DFT results

DFT (PBE) run on beta-trisilicon tetranitride, S incorporated on the N sublattice (site 2 of 2), sublattice concentration 1/16 finished: total magnetization of the cell = 1 Bohr magnetons, highest spin moment of any atom = 0.069 Bohr magnetons
LDA+U run on monoclinic magnesium metavanadate (110) surface (C2/m, no. 12), 13.0 Å slab finished: ionization potential (IP) = 7.53 eV
DFT (PBE) run on GaInAsSb (R3m), neutral Ga interstitial, 28-atom cell, from the pure elements (remark: doubtful) finished: E_form = 1.25 eV
DFT (PBEsol) run on L10 NiCu (110) surface, 10.5 Å slab finished: work function Φ = 4.98 eV